Calculated properties

With DFT-PBEsol, we obtain for the neutral point defect Vac$_{\mathrm{O}}$ in scheelite-type ZrGeO$_4$ (24 atoms per supercell) a largest displacement magnitude among host-lattice atoms of 0.323 Å. With DFT-PBE, we obtain for a neutral O vacancy (site 1 of 4) in TaAsO5 (Pnma) (28-atom cell) a largest displacement magnitude among host-lattice atoms of 0.286 Å. Calculations on the neutral point defect Vac$_{\mathrm{Al}}$ in GaAlNAs (P3m1) (36 atoms per supercell) with DFT-PBE yield a largest displacement magnitude among host-lattice atoms of 0.535 Å. With PBE+D3(BJ), we obtain for the neutral point defect Se$_{\mathrm{i}}$ in Sb$_4$SeTe$_5$ (P1) (30 atoms per supercell) a largest displacement magnitude among host-lattice atoms of 0.970 Å. Calculations on the neutral point defect B$_{\mathrm{i}}$ in NaPt$_3$B (sodium platinum boride) (P6/mmm) (30 atoms per supercell) with DFT (r2SCAN) yield a largest displacement magnitude among host-lattice atoms of 0.093 Å. With DFT-PBE, we obtain for the neutral point defect H$_{\mathrm{i}}$ in W$_2$MoSi$_6$ (tungsten molybdenum silicide) (Fmmm) (27 atoms per supercell) a largest displacement magnitude among host-lattice atoms of 0.153 Å. Calculations on the neutral point defect O$_{\mathrm{i}}$ in InGaS$_2$ (indium gallium sulfide) (R3m) (28 atoms per supercell) with PBE+D3(BJ) yield a largest displacement magnitude among host-lattice atoms of 0.553 Å. Calculations on a neutral Cu interstitial in Mg3Sb2 (P-3m1) (30-atom cell) with DFT-PBE yield a largest displacement magnitude among host-lattice atoms of 0.429 Å. Calculations on the neutral point defect H$_{\mathrm{i}}$ in ScN (scandium nitride) (I4/mmm) (32-atom supercell at +1.6% (001) epitaxial strain) with DFT-PBEsol yield a largest displacement magnitude among host-lattice atoms of 0.137 Å. With DFT-PBEsol, we obtain for the neutral point defect H$_{\mathrm{i}}$ in post-stishovite SiO$_2$ (24-atom supercell at +0.8% (100) epitaxial strain) a largest displacement magnitude among host-lattice atoms of 0.200 Å. With DFT-PBE, we obtain for a neutral O interstitial in Ti2CN (R-3m) (28-atom cell) a largest displacement magnitude among host-lattice atoms of 0.217 Å. Calculations on the neutral point defect Cu$_{\mathrm{i}}$ in Ga$_4$AlAs$_5$ (gallium aluminum arsenide) (Imm2) (30 atoms per supercell) with DFT-PBEsol yield a largest displacement magnitude among host-lattice atoms of 0.127 Å. With DFT (r2SCAN), we obtain for a neutral Pb interstitial in Pb2SSe (R-3m) (28-atom cell) a largest displacement magnitude among host-lattice atoms of 1.332 Å. Calculations on the neutral point defect Vac$_{\mathrm{Li}}$ (8-fold site) in gamma-Li$_3$BN$_2$ (24 atoms per supercell) with DFT-PBEsol yield a largest displacement magnitude among host-lattice atoms of 1.223 Å. With DFT-PBEsol, we obtain for the neutral point defect Sn$_{\mathrm{i}}$ in Pd-Cu-Al-Sn compound PdCu$_4$Al$_4$Sn (Cm) (30 atoms per supercell) a largest displacement magnitude among host-lattice atoms of 2.304 Å. Calculations on the neutral point defect Ge$_{\mathrm{Si}}$ (next to 1 C) in Si$_3$CGe$_2$ (Cm) (30 atoms per supercell) with DFT-PBEsol yield a largest displacement magnitude among host-lattice atoms of 0.061 Å.